[GGA-PBEsol] AgRaSF (100) surface [P4/nmm], 6.4 Å thick film: CBM depth below vacuum = 2.30 eV
[rVV10] magnesium telluride [R3̄m], ultrathin sheet, 3 layers thick: CBM depth below vacuum = 3.48 eV